{"formula": "cyclo[CCHCHCHCH] adsorbed on Si-terminated NiSi2(111) precovered with 7.8 O per nm²", "case": "1.15 nm² cell", "xc": "rev-vdW-DF2", "remark": "the surface itself rearranges; the layer rearranges into a lower form than its reference; an adsorbed state may be short-lived; the layer has a lower arrangement that the search missed; the search may have missed a lower arrangement of the layer; may include a further rebuilding of the surface", "shortest C–Si bond length between adsorbate and surface [angstrom]": 1.90, "shortest C–Ni bond length between adsorbate and surface [angstrom]": 2.09, "d_max(C-C) within the adsorbate [angstrom]": 1.54, "longest C-H bond length in the adsorbate [angstrom]": 1.11}